DFT results

Task: estimate the HSE06 result for YZr2Pt2AuSb4 (space group Cc).
Answer: calculated Eg^dir 1.03 eV and calculated band gap with SOC 0.78 eV